Task: estimate the r2SCAN+rVV10 result for LiInSnO4 in Imma.
Answer: magnetic moment per atom 0.00 μ_B/atom